Computed values

Formula; Space group; System; Functional; Minimum surface energy over (100) terminations at the highest allowed boron chemical potential [J m⁻²]; Φ_(100) for the lowest-energy termination at the B-rich limit [eV]
LaB6; Pm-3m, No. 221; face: (1 0 0), rich: B; r2SCAN+rVV10; 2.62; 4.36